We ran DFT (PBE) on Hf2ZrNi3Al3 (Amm2) (remark: doubtful: it includes the strain energy of another functional's geometry) and found that its ΔEf is -0.64 eV per atom.
We ran PBE0@PBE on the orthorhombic LaSO(110) surface (Cmce, #64) (d_slab = 10.9 Å) and found that its electron affinity is 0.97 eV.
We ran DFT (PBE) on orthorhombic ordered TaGa0.5Al0.5 (Pmmm, #47) (remark: doubtful: it includes the strain energy of another functional's geometry) and found that its ΔEf is -0.16 eV per atom.
We ran PBE+U on 2-manganese tetraphosphide and found that its theoretical direct band gap is 1.214 eV. When MnP4 (monoclinic 8-layer (8L), C2/c) is measured, the band gap is 0.28 eV (single crystal, thermal gap, twice the resistivity activation energy, resistivity vs temperature).